DFT results

1. HgCl$_2$ (011) (Pnnm): r2SCAN surface energy 0.1 J/m2
2. Y$_2$GaP (Cmcm): linear response in r²SCAN electron-phonon coupling λ 0.28
3. OsBeGe (P3$_1$12): MPB, on r²SCAN with the gap of HSE06 least pitch of two waveguides at 1550 nm 701 nm
4. W$_5$ReC$_6$ (P-62m): r2SCAN bulk modulus 412 GPa
5. TaW$_2$B (111) (Pmmn): r2SCAN work function 4.7 eV
6. Gd$_4$MgRu (F-43m): Meep, on r²SCAN wire-grid extinction ratio at 193 nm 10.6 dB, wire-grid transmittance at 193 nm 24 %
7. AgInAl$_4$Te$_8$ (C2): r²SCAN+rVV10 net moment 0.0 μB/atom
8. ScAl$_2$V$_8$(BO$_3$)$_{11}$ (R32), temperature: 300: r2SCAN (remark: without scattering by spins) mean lattice thermal conductivity with one isotope of each element at 300 K by the Boltzmann equation in r2SCAN 17.32 W/(m K)